Simulation summary

At the r2SCAN level, a disordered solid solution of Zn0.125Cu0.875WO4 in P2/c (remark: The cell didn't keep the structure that is given, since it was strained by 7%, so its values are those of a distorted form) shows an enthalpy of mixing of 2.3 meV atom⁻¹, a mixing enthalpy interaction parameter of 0.128 eV per shared site, a net spin magnetic moment per atom of 0.00 μB per atom and a (V − V_Vegard)/V_Vegard of 0.8 %.

At the r2SCAN level, a disordered solid solution of Al0.867Co0.133P in F-43m shows an enthalpy of mixing of 69.6 meV atom⁻¹, a mixing enthalpy interaction parameter of 1.205 eV per shared site, a net spin magnetic moment per atom of 0.10 μB per atom and a (V − V_Vegard)/V_Vegard of 1.4 %.

At the r2SCAN level, a disordered solid solution of Al0.733Co0.267P in F-43m shows an enthalpy of mixing of 115.7 meV atom⁻¹, a mixing enthalpy interaction parameter of 1.184 eV per shared site, a net spin magnetic moment per atom of 0.13 μB per atom and a (V − V_Vegard)/V_Vegard of 1.8 %.

According to r2SCAN, a disordered solid solution of Sr(Ru0.25As0.75)2O6 in P-31m has an enthalpy of mixing of 9.9 meV atom⁻¹, a mixing enthalpy interaction parameter of 0.238 eV per shared site and a net spin magnetic moment per atom of 0.00 μB per atom.